parallel bilayer of H-WTe2 on PtS2 in AbC AbA stacking, registry given bottom first, anions in caps, strained to a shared lattice constant a; rev-vdW-DF2 (remark: not checked against measurements); E_VBM − E_vac (top side): -4.915 eV; vacuum-aligned CBM (top-side vacuum reference): -4.361 eV
an NbOI2-type monolayer of NbOI2, at +4% strain along the metal-oxygen chain axis with the other axis held, relaxed from a polar start; DFT (LDA) (remark: not checked against measurements); E_VBM − E_vac (top side): -5.426 eV; vacuum-aligned CBM (top-side vacuum reference): -4.447 eV
a bilayer of WSiGeN4 (N-Si-N-W-N-Ge-N from the bottom) in AbBcBbA CbBaBbC stacking, sites lettered from the bottom, anions in capitals; HSE06 on r2SCAN+rVV10 geometries (remark: not checked against measurements); VB edge position at Γ relative to E_vac on the upper side: -5.843 eV; proportion of the valence-band-edge state localised in layer 1 from the bottom: 1 %; proportion of the valence-band-edge state localised in layer 2 from the bottom: 99 %; conduction band edge at K with respect to the vacuum level above the slab: -4.120 eV; CBM weight on layer 1 from the bottom: 100 %; CBM weight on layer 2 from the bottom: 0.00 %
a bilayer of GaSe-type GaInS2 (S-In-Ga-S from the bottom) on GaSe in AbbA CaaC stacking, sites lettered from the bottom, anions in capitals, strained to a common lattice; optB86b-vdW (remark: not checked against measurements); E_VBM − E_vac (top side): -5.602 eV; vacuum-aligned CBM (top-side vacuum reference): -4.497 eV